## Cu2 O3 S3 Si2 (Pmm2)
HSE06+D3(BJ) results
remark: doubtful: the cell and its end members may not have kept one structure
excess enthalpy over a mechanical mixture of Pmma CuSiO₃ and Pmma CuSiS₃: 129.8 meV/atom